Compound  Space group  System  Method  Result
Hf4Ta3Mo4Os  P4/mmm, #123  -  DFT-r2SCAN  calculated electronic band gap 0.00 eV
PtP2  R-3m, #166  (10-14) surface  r²SCAN+D4  surface energy σ 1.33 J m⁻²